DFT results

Experiment gives GaPO4 (P3121) a formation enthalpy of -1413 kJ/mol (trigonal). HSE predicts that berlinite-type gallium(III) phosphate has an enthalpy of formation of -2.2 eV per atom.
an optimally tuned hybrid with spin-orbit coupling gives Mg3WN4 (space group Pmn21) a computed band gap E_g of 5.2 eV.
G₀W₀@r2SCAN predicts that AlVO3 (space group R-3) (start: r²SCAN) has a QP gap E_g from r2SCAN-based G0W0 of 2.06 eV, a smallest direct QP gap between same-spin bands from single-shot GW on r2SCAN of 2.19 eV, a spin splitting of the conduction band edge (r2SCAN+G0W0) of 0.00 eV and an energy separation between the spin-up and spin-down valence band maxima in single-shot GW starting from r2SCAN of 0.00 eV.
r²SCAN predicts that ordered MgTe0.75Se0.25 (space group Pm-3m) has an enthalpy of formation of -1.1 eV per atom.
RPBE predicts that Sr4In2N (101) (space group I41/amd) (remark: on (101), next to N and Sr) has a RPBE energy barrier for N2 dissociation from the molecularly adsorbed state of 1.33 eV, a dissociative adsorption barrier of gas-phase N2 (RPBE) of 1.13 eV and a N2 dissociation TS energy (RPBE) of 1.134 eV.
r²SCAN predicts that La4Ag3Ga (104) (space group P4/mmm) (remark: on (104), C next to La, H to Ga and La) has a dissociation barrier of adsorbed CH4 (r2SCAN) of 0.85 eV, an energy barrier for dissociating gaseous CH4 on the surface (r²SCAN) of 0.686 eV, a r2SCAN dissociative adsorption energy of CH4 (adjacent fragments) of -0.12 eV and a CH4 dissociation TS energy (r2SCAN) of 0.69 eV.
r²SCAN gives Ti2Al3 (space group P4/m) a magnetization M of 0.0 μB per atom.
band alignment in G0W0 (on r2SCAN's bands) predicts that MgCd2ZnTe4 (110) (space group I-4) has a quasiparticle ionisation energy (IE) from G_0W_0 of 6.51 eV, an electron affinity from one-shot GW of 4.16 eV, a G₀W₀ band-edge margin for HER at pH 7 of -0.13 eV, a depth of the G₀W₀ valence band maximum below the water oxidation level at pH 7 of 1.26 eV and a lesser of the water reduction and oxidation margins at pH 7 from G_0W_0 band edges of the most stable face of -0.13 eV.
r²SCAN predicts that the (110) surface of Hf2TiO6 (space group P42/mnm) has a semilocal EA of 4.47 eV and an ionisation energy I at the semilocal level of 7.53 eV.
HSE gives Pb4Bi2S7 (space group Cmcm) a computed minimum direct band gap of 1.08 eV.
In experiments on PbTiO3 (P4mm), the Young's modulus is 81 GPa (298 K). r2SCAN+rVV10 predicts that cubic lead titanium oxide (space group Pm-3m) has a G of 106 GPa and a Young's modulus of 270 GPa.
r²SCAN predicts that Y4Ni3Zn (001) (space group Pmm2) (no spin) has a specific surface energy of 0.9 J/m^2.
r²SCAN gives YWC2 (space group Pnma) an incompressibility of 215 GPa.
r²SCAN predicts that Ca3Ni4Sn4 (space group I-43m) has an enthalpy of formation of -0.5 eV per atom.
r2SCAN+rVV10, against HSE06's band edges gives N on Se's site in W3MoSe8 (space group P-6m2) an acceptor ionisation energy (E_A − E_V) of 0.66 eV and a depth of the defect's deepest level from the nearer band edge of 0.66 eV.
r²SCAN predicts that UZrC2 (space group R-3m) has an average volume per atom of 14 A^3/atom.